Computed values

Bi2CN2O2 (No. 164) (-2.4% equibiaxial strain in (10-10)) was studied in DFT-r2SCAN, where its calculated band gap equals 2.16 eV. Within DFT-HSE06, AuZnSb (No. 186) (-1.5% equibiaxial strain in (0001)) is found to have a calculated band gap of 0.00 eV. Pt3CrSe8 (No. 12) was studied in r2SCAN+rVV10, where its calculated band gap equals 0.00 eV. Within DFT-HSE06, Ta4SrO11 (No. 182) (pressurized to 16 GPa) is found to have a calculated band gap of 5.37 eV.